Simulation summary

| Crystal | Symmetry | System | Theory | Remark | Result |
|---|---|---|---|---|---|
| free-standing HfO2 slab (parent phase: monoclinic P21/c, orientation: (-111), cation layers: 6) | - | bare, doped with 1 Al for Hf and 1 F for O per 44 Å² cell, dopants in the outermost cation layer | one-shot HSE06 on r2SCAN+rVV10 orbitals and geometries | not checked against measurements | solution energy (taking up corundum and HF and giving off monoclinic HfO2 and H2O) -0.541 eV per Al |
| amorphous InZnO_x (In/Zn = 1/3) | - | O atom (of a hydroxyl; neighbours Zn at 1.94 Å (which has 4 O), Zn at 1.97 Å (4 O), Zn at 2.09 Å (4 O); H at 1.015 Å; 1.02 Å from the defect) at interstitial H (charge +1; as a hydroxyl; nearest metals Zn at 2.4 Å, Zn at 2.5 Å, Zn at 2.5 Å, Zn at 2.5 Å and In at 2.6 Å), spectral broadening 1 eV, measured ZnO peak used as the energy calibration standard | LAK with a full core hole on r2SCAN geometries | not checked against measurements; a learned potential made the glass | σ_peak (O K-edge absorption, 1st of 4 peaks) 1.28 Mb; oxygen K-edge photoabsorption cross section at peak 2 of 4 1.09 Mb; oxygen K-edge X-ray absorption cross section at peak 3 of 4 0.87 Mb; O K-edge NEXAFS peak height (absolute cross section, 4th of 4 peaks) 0.50 Mb |
| Pca2_1 Hf0.5Zr0.5O2 (001) slab in vacuum (6 cation layers) | - | polar axis along [001], Hf and Zr ordered in alternate layers, 1×2 supercell, OH⁻ and H⁺ adsorbed on the positive and negative faces respectively, 2 of each per 53 Å² | LDA on r2SCAN+rVV10 geometries | not checked against measurements; sensitive to the arrangement of H | ΔE_vac (P+ surface minus P− surface) 0.94 eV |
| amorphous phase of In-Ga-Zn-O with 4:2:3 cation stoichiometry | - | O atom (bonded to 2 In and 2 Zn; 3.64 Å from the defect) at interstitial H (charge -1; as a hydroxyl; nearest metals Ga at 2.4 Å, Zn at 2.6 Å, Zn at 2.8 Å, In at 2.9 Å and Ga at 3.0 Å) | HSE06 on r2SCAN geometries | such values missed their lab check; a learned potential made the glass; metals trap two of the electrons, and in HSE06 such forms are almost never as stable as charge +1 | ¹⁷O quadrupolar coupling constant C_Q 2.92 MHz |
| SiCl2(ads) on CoSi(100) with Co/Si termination | - | - | detailed balance with unit sticking on r2SCAN+rVV10//rev-vdW-DF2 | the same calculation in rev-vdW-DF2 missed its lab check on binding energies; the slab's lower magnetic state isn't used | log₁₀ of the desorption rate coefficient in s⁻¹ at 200 °C -12.8; log₁₀ of the desorption rate coefficient in s⁻¹ at 300 °C -7.6; log₁₀ of the desorption rate coefficient in s⁻¹ at 400 °C -4.0 |
| orthorhombic IrSi (iridium monosilicide) | Pnma, orthorhombic | interstitial oxygen atom (O(i)), lowest-energy site, O coordinated by 1 Si and 3 Ir, relative to gas-phase O2 | DFT (r2SCAN) | not checked against measurements | heat of solution without zero-point correction 0.09 eV; heat of solution with zero-point correction 0.13 eV |
| isolated neutral B–I atom pair | - | collision: head-on, energy: CM frame, electronic state: lowest found | scalar-relativistic ωB97M-V | not checked against measurements | minimum internuclear distance at a collision energy of 1 eV 1.576 Å; minimum internuclear distance at a collision energy of 3 eV 1.510 Å; minimum internuclear distance at a collision energy of 10 eV 1.363 Å; minimum internuclear distance at a collision energy of 30 eV 1.158 Å; minimum internuclear distance at a collision energy of 100 eV 0.874 Å; minimum internuclear distance at a collision energy of 300 eV 0.631 Å |
| gas-phase dissociative ionization e⁻ + Sn(OH)(OiPr) → Sn(OiPr) + OH⁺ + 2 e⁻ | - | - | PBE0-D3(BJ)//ωB97X-D3(BJ) | not checked against measurements | thermochemical onset at 0 K 16.92 eV |
| amorphous phase of In-Ga-Zn-O with 1:3:2 cation stoichiometry | - | Ga atom (bonded to 4 O; 3.01 Å from the defect) at an O vacancy holding two H (charge 0; as two H on metals; the missing O was bonded to 2 Ga and 1 Zn; nearest metals Ga at 1.9 Å, Ga at 2.0 Å, Zn at 2.2 Å, Ga at 3.1 Å and Ga at 3.2 Å) | DFT (r2SCAN) | not checked against measurements; a learned potential made the glass; with the core hole its sign may differ | Ga 1s BE shift (initial state only) vs. mean Ga BE of the defect-free film -0.42 eV; defect-induced initial-state shift in the Ga 1s binding energy of the same atom -0.08 eV |
| InGaZnO4 (amorphous, 6.9 surface OH per nm²) | - | O atom (in ClMoO2; bonded to Mo; accepting an H bond from O; one of 2 alike) of reacted MoO2Cl2 (split into ClMoO2 (on O) and Cl (on Ga)), surface coverage 0.86 nm⁻² | r2SCAN ΔSCF on r2SCAN+rVV10 geometries | not checked against measurements; one small patch, and a learned potential made the glass; the surface is metastable, as it has a lower form; other products may be lower | O 1s XPS chemical shift referenced to the O atom bonded to Mo in the free MoO2Cl2 molecule -2.37 eV; O 1s BE shift, initial-state part (reference: O bonded to Mo in gas-phase MoO2Cl2) -1.10 eV; final-state contribution to the O 1s core-level shift relative to O bonded to Mo in gas-phase MoO2Cl2 -1.27 eV |
| TaCl5 adsorption on Si0.5Ge0.5(100), each dimer OH-terminated at Si and H-terminated at Ge, in an alternating (zigzag) arrangement along the row | - | not dissociated, surface concentration 0.82E14 cm-2 | r2SCAN+rVV10 | one random arrangement of the alloy | deformation energy of the substrate 0.23 eV; E(adsorbate in adsorbed geometry) − E(relaxed free adsorbate) 0.43 eV; interaction energy of the strained adsorbate and surface in the distortion/interaction analysis -2.03 eV; dispersion component of the adsorption energy from the nonlocal correlation functional -0.47 eV; ΔZPE of adsorption 0.02 eV; highest harmonic vibrational frequency of the adsorbate 399 cm-1 |
| W_Cu defect 1.0 Å beneath the Al-terminated (001) surface of θ-CuAl2 | - | - | RPBE on rescaled rev-vdW-DF2 geometries | the same calculation in rev-vdW-DF2 missed its lab check on pure metals | substitutional energy of W at the Cu site (μ_W and μ_Cu from the pure solids) 1.25 eV; energy of the impurity at this site relative to the same kind of site 3.5 Å deep (negative means more stable here) -0.56 eV |
| Mo(110) surface with a 1/2 ML (2×1) oxygen overlayer in threefold sites | - | C atom (in C4H10Al; bonded to 2 H, C and Al; one of 2 alike) of reacted AlEt3 (split into C4H10Al (on O) and C2H5 (on Mo)), surface coverage 0.89 nm⁻² | PBEsol ΔSCF on r2SCAN+rVV10 geometries | its lab check passed, but had no case like this; other products may be lower | BE(C 1s) relative to the Fermi edge with single-line experimental calibration 283.25 eV |
| cluster of 4 Sb atoms on the bare TiN(100) surface | - | unreacted with the surface | DFT (PBEsol) | the same calculation in r2SCAN+rVV10 missed its lab check | energy of the heaped or upright form less the flat-lying form 0.44 eV |
| amorphous In-Ga-Zn oxide (In:Ga:Zn = 1:1:2) | - | O atom (bonded to 1 In, 1 Ga and 1 Zn at 1.88 to 2.06 Å), defect-free, quenched sample 5 | LAK on r2SCAN geometries | such values missed their lab check; a learned potential made the glass | ¹⁷O quadrupolar coupling constant C_Q 4.99 MHz |
| gaseous TaCl3(OMe)⁻ | - | singlet, anion of: trichloro(methoxo)tantalum | ωB97X-D3(BJ) | - | shortest central atom–ligand distance d(Ta–Cl) 2.367 Å; maximum Ta–Cl distance (central atom to ligand) 2.394 Å; distance between Ta and O 1.882 Å; minimum Cl-Ta-Cl angle 88 deg; largest angle subtended at Ta by two Cl atoms 180 deg; narrowest Cl–Ta–O angle 87 deg |
| an adlayer of OH on Si-terminated C49-TiSi2(021) (axes a < c < b) | - | 1.36 nm² cell | RPBE//rev-vdW-DF2 | not checked against measurements; the surface itself rearranges; may be far too high, as forms that rebuild the surface were set aside | mean formation energy per adsorbate at 13.3 per nm², against H2O(g) and H2(g) -0.66 eV |
| clean (110) facet of W | - | reaction MoCl5 → MoCl4* + Cl* at a full inhibitor layer of thiophene (bound by thiophene → C4H4S*; 2.7 per nm²), less one molecule per cell,, in-plane cell area 1.48 nm², pressure of the gas 10 Pa | transition-state theory on r2SCAN+rVV10 | not checked against measurements; with estimated vibrations | log10 of the net rate per site in s⁻¹ at 250 °C, ignoring competing reactions 4.1; log10 of the net rate per site in s⁻¹ at 400 °C, ignoring competing reactions 4.1; log10 of the net rate per site in s⁻¹ at 550 °C, ignoring competing reactions 4.0 |
| a-HfO2 with an OH site density of 6.7 sites/nm² | - | reaction O-H* + Hf(NMe2)4 → O-Hf(NMe2)3* + HNMe2 (Hf(NMe2)4 = tetrakis(dimethylamido)hafnium) at a full inhibitor layer of hexamethyldisilazane (bound by SiMe3(NHSiMe3) + H* → SiC3H9* + SiC3H11N; 2.5 per nm²), less one molecule per cell,, in-plane cell area 1.19 nm², pressure of the gas 10 Pa | transition-state theory on ωB97M-V//r2SCAN+rVV10 | not checked against measurements; from a constrained structure, not a true saddle; one patch of a glass that a learned potential made; the separated products may be too high; the top may be a constrained point on the way into the layer; with estimated vibrations | log10 of the net rate per site in s⁻¹ at 150 °C, ignoring competing reactions 4.1; log10 of the net rate per site in s⁻¹ at 250 °C, ignoring competing reactions 4.1; log10 of the net rate per site in s⁻¹ at 350 °C, ignoring competing reactions 3.8 |
| Si44N62H26 model of a-SiN:H with 20% hydrogen content | - | reaction Si-N + H2 → Si-H + H-N of one molecule with one Si-N bond, one bond chosen for a low-lying TS, d(Si–N) = 1.75 Å, ∠Si–N–Si = 116° and 133° from this bond, 4 N on the attacked Si, 3 Si on the leaving N | transition-state theory on r2SCAN+rVV10 | not checked against measurements; the glass is a bond-switching model; other bonds change too; may be several orders of magnitude too high; the attacked bond doesn't fully break; no tunnelling or back reaction | log10 of the reaction rate constant k in s⁻¹ at 25 °C, starting from the molecular precursor state beside the bond -7.5; log10(r/s⁻¹) for the per-bond rate r at 25 °C and an equilibrium gas pressure of 1 bar -15.2 |
| ZnS | F-43m | antiphase boundary on (110), after sliding sideways from the ideal structure, under 2% compressive biaxial strain in the plane, repeated every 31 Å | HSE06 on r2SCAN geometries | not checked against measurements | calculated narrowing of the energy gap Eg 1.920 eV; valence band maximum relative to that of the perfect crystal 1.300 eV; E_CBM − E_CBM(perfect crystal) -0.620 eV; calculated band gap of the perfect crystal 3.386 eV |
| perovskite-structured NdScO3 | - | SG Pnma, relaxed to σij = 0, pseudocubic a ≤ b ≤ c, one domain, 0 K, fixed strain | DFT (PBEsol) | - | smallest eigenvalue of the static dielectric tensor 23.1; intermediate principal static relative permittivity 25.4; ε_static (largest eigenvalue) 27.0 |
| formation of Mo(NH)* and (CH3)3CNH* from Mo((CH3)3CNH)(NH)* on the Mo/N-terminated (001) facet of β-phase Mo2N | - | - | RPBE//rev-vdW-DF2 | this method puts whole depositions too far uphill; the program warned about an electronic state | reaction energy relative to isolated adsorbed species, without coadsorbate interactions 1.20 eV |
| Mg-V co-doped wurtzite AlN with 16.7% Mg and 8.33% V on the cation sites | - | zero stress, one Al36Mg8V4N48 SQS supercell, best unconstrained minimum-energy path found for switching 48 f.u. | r2SCAN+rVV10 | - | cell volume per cation at the saddle point 21.88 Å^3; c/a ratio in the transition-state geometry 1.585; calculated VBM–CBM gap (at the transition state) 1.06 eV |
| wurtzite AlN with Mg on 8.33% of the cation sites and Zr on 8.33% of the cation sites | - | (0001) film at -1% biaxial strain, one quasi-random Al40Mg4Zr4N48 cell | DFT (LDA) | not checked against measurements | unit-cell parameter a 3.126 Å; c-axis length 5.005 Å |
| interfacial W at coincident Mo(110)/TiN(001) | - | solute coverage 1 atom per 0.84 nm², 12:10 coincidence cell, 26.2° rotation, TiN strained -1.9% and -4.1% | DFT (r2SCAN) | this method missed its lab check; an idealized interface, with no sites tried inside the TiN; the fracture surfaces are metastable | Rice-Wang change in cleavage work per impurity atom (negative when embrittling), impurity left on the TiN side of the cleaved interface 5.35 eV; change in interfacial work of separation ΔW_sep per area, solute on the TiN side after fracture 1.02 J/m2 |
| second intermediate in the aqueous cleavage of the Ge-N bond of Ge(OH)3-NH2 (a cluster model of the oxidised surface of a nitride of Ge) by acid hydrolysis with H3O⁺ | - | 3 further explicit waters, etchant at 1 mol/L, associative path; at this point: adduct | ωB97M-V/SMD//B3LYP-D4 | - | Wiberg bond order (WBO) of the germanium–nitrogen bond to the leaving group 0.46; q_IAO(central Ge) 1.71 e; intrinsic atomic orbital (IAO) charge of the departing nitrogen -0.74 e |
| the reaction OH* → H* + O* on Al/Sc-terminated Al3Sc(111) | - | - | RPBE//rev-vdW-DF2 | - | activation energy from the adsorbed reactant 0.92 eV |
| gaseous HfCpBr | - | name: bromo(cyclopentadienyl)hafnium | binary-encounter-Bethe (BEB) theory on Hartree-Fock orbitals with an ωB97M-V threshold | not checked against measurements; Hartree-Fock's electronic state may differ from DFT's; a ground state's spin is unsure; spin-contaminated | total electron ionization cross section at 50 eV 19.3 Å²; total electron ionization cross section at 70 eV 19.8 Å²; total electron ionization cross section at 100 eV 18.8 Å²; total electron ionization cross section at 200 eV 14.5 Å²; total electron ionization cross section at 500 eV 8.31 Å²; total electron ionization cross section at 1000 eV 5.00 Å² |
| CuAl | C2/m | off-center F on Al's site, the 4i Al site whose nearest neighbor is Cu at 2.43 Å, cell with β = 125° | DFT (PBEsol) | not checked against measurements | defect formation energy relative to the lowest-energy F site at the Cu-rich limit where a native defect becomes spontaneous 0.85 eV; defect formation energy relative to the lowest-energy F site at the Al-rich limit where a native defect becomes spontaneous 1.78 eV; ΔEf relative to the most stable F site (midpoint chemical potentials) 1.31 eV |
| gaseous B(CH2tBu)Cl2 | - | name: dichloro(neopentyl)borane | ωB97M-V//ωB97X-D3(BJ) | - | cation relaxation energy (E_relaxed − E_neutral geometry) -0.76 eV |
| gaseous Al(OiPr)2 | - | name: diisopropoxoaluminium | binary-encounter-Bethe (BEB) theory on Hartree-Fock orbitals with an ωB97M-V threshold | not checked against measurements | electron-impact ionisation rate coefficient for Maxwellian electrons at kT = 2 eV 5.7e-16 m³/s; electron-impact ionisation rate coefficient for Maxwellian electrons at kT = 3 eV 4e-15 m³/s; electron-impact ionisation rate coefficient for Maxwellian electrons at kT = 5 eV 2.5e-14 m³/s; electron-impact ionisation rate coefficient for Maxwellian electrons at kT = 10 eV 1.4e-13 m³/s |